Compound  Symmetry  Method  Result
tetragonal K<sub>2</sub>SrMgBi<sub>2</sub>  #115  hybrid DFT (HSE06)  mass density 4.256 g cm⁻³; average distance from each atom to its closest neighbor 3.363 Å; lattice constant a 5.251 Å; lattice parameter c 8.605 Å; mean bond length between the K site and its 13 nearest neighbours 4.097 Å
tetragonal BaVNiSb<sub>2</sub>  #119  DFT (r2SCAN)  mass density 6.397 g cm⁻³; average distance from each atom to its closest neighbor 2.812 Å; lattice constant a 4.311 Å; lattice parameter c 13.70 Å; mean bond length between the Sb site and its 4 nearest neighbours 2.610 Å
monoclinic YSc<sub>3</sub>Al<sub>2</sub>N<sub>6</sub>  #10  hybrid DFT (HSE06)  mass density 4.566 g cm⁻³; average distance from each atom to its closest neighbor 2.192 Å; lattice constant a 5.455 Å; unit-cell edge length b 3.141 Å; lattice parameter c 7.679 Å; ∠(a, c) of the conventional cell 90.08 degrees
monoclinic KRbPdO<sub>2</sub>  #12  DFT (r2SCAN)  mass density 5.120 g cm⁻³; average distance from each atom to its closest neighbor 2.363 Å; lattice constant a 9.354 Å; unit-cell edge length b 6.128 Å; lattice parameter c 6.324 Å; ∠(a, c) of the conventional cell 109.7 degrees